DFT results

r2SCAN run on Sc4RhCd intermetallic (space group F-43m) (remark: the magnetic order is undecided) finished: magnetic moment = 0.10 μB/atom